DFT results

Within r2SCAN, an O atom (of a hydroxyl; neighbours Zn at 1.98 Å (which has 4 O), In at 2.20 Å (6 O), In at 2.46 Å (6 O); H at 0.980 Å; 0.98 Å from the defect) at interstitial H (charge +1; as a hydroxyl; nearest metals Zn at 2.4 Å, In at 2.7 Å, In at 2.9 Å, Zn at 2.9 Å and In at 2.9 Å) in amorphous InGaZnO4 (remark: not checked against measurements; a learned potential made the glass; includes a lasting rearrangement of the glass; without the cell's charged background, about 0.2 eV higher per unit of positive charge; with the core hole its sign may differ) is found to have an O 1s binding energy shift without final-state effects, relative to the O average in the defect-free film of 0.91 eV and a defect-induced initial-state shift in the O 1s binding energy of the same atom of 0.65 eV.